Computed values

orthorhombic La₂Rh₈As (Amm2, No. 38) was studied in r²SCAN, where its La 5d orbital occupancy per atom equals 2.0, its DOS-weighted average of E − EF over occupied La 5d states equals -2.50 eV, its La 4f orbital occupancy per atom equals 0.2, its DOS-weighted average of E − EF over occupied La 4f states equals -1.66 eV, its Rh 4d orbital occupancy per atom equals 8.2 and its DOS-weighted average of E − EF over occupied Rh 4d states equals -2.41 eV.
Within r²SCAN, hexagonal HfZrSnC (P6₃mc, No. 186) is found to have a K0 of 142 GPa.
Within r²SCAN, monoclinic Sc₂Fe₂B₂C (C2/m, No. 12) is found to have a heat of formation of -0.43 eV/atom.
orthorhombic ordered Hg₀.₅Zn₀.₅S (Pmn2₁, No. 31) was studied in r²SCAN, where its energy separation between the two highest valence bands equals 0.20 eV.